DFT results

| formula | space group | system | theory | net unpaired spin inside the atomic Voronoi polyhedron [electrons] |
|---|---|---|---|---|
| monoclinic HfO2 | P21/c | Si on Hf's site next to interstitial Cu, charge +2, spin 1/2, about C1 symmetry, nucleus: Cu with 5 O at 1.91 to 2.24 Å, 1 Si at 2.52 Å and 1 Hf at 2.74 Å, part of the defect and with the most spin | DD-PBE0 on HSE06 geometries | 0.661 |
| 4H-SiC | - | mercury incorporated on the silicon sublattice (Hg_Si), 4H polytype, charge +1, spin 3/2, on the hexagonal site of Si, about C3v symmetry, nucleus: Hg with 4 C at 2.18 to 2.19 Å, part of the defect, 2.18 Å from the atom with the most spin | DD-PBE0 on HSE06 geometries | 0.300 |